{"formula": "rhombohedral CeEu3O6", "sg": "R-3, #148", "xc": "r2SCAN", "dNN(Ce–O) [Å]": 2.25, "dNN(Eu–O) [Å]": 2.33}
{"formula": "PbCu2MnCl8", "sg": "P-1", "xc": "r2SCAN+U+rVV10", "dNN(Cu–Cl) [Å]": 2.20, "dNN(Mn–Cl) [Å]": 2.34, "dNN(Pb–Cl) [Å]": 2.86}
{"formula": "triclinic K2AgCoF6", "sg": "P-1, #2", "xc": "r2SCAN+U", "dNN(Co–F) [Å]": 1.90, "dNN(Ag–F) [Å]": 2.35, "dNN(K–F) [Å]": 2.71}
{"formula": "Li2PbI4", "sg": "C2/m", "xc": "r2SCAN+rVV10", "dNN(Li–I) [Å]": 2.81, "dNN(Pb–I) [Å]": 3.21}
{"formula": "trigonal Sr3MgTc2O9", "sg": "P-3m1, #164", "xc": "r2SCAN", "dNN(Tc–O) [Å]": 1.90, "dNN(Mg–O) [Å]": 2.03, "dNN(Sr–O) [Å]": 2.75}
{"formula": "triclinic C24H20Br2O6", "sg": "P-1, #2", "xc": "r2SCAN+rVV10", "dNN(C–H) [Å]": 1.08, "dNN(C–O) [Å]": 1.21, "C–C nearest-neighbor distance [Å]": 1.38, "dNN(C–Br) [Å]": 1.89}
{"formula": "Ir2In2Ga", "sg": "Immm", "xc": "r2SCAN", "dNN(Ir–Ga) [Å]": 2.47, "dNN(Ir–In) [Å]": 2.83}
{"formula": "rhombohedral Ta2GaC", "sg": "R-3m, #166", "xc": "r2SCAN", "dNN(Ta–C) [Å]": 2.17, "dNN(Ta–Ga) [Å]": 2.85}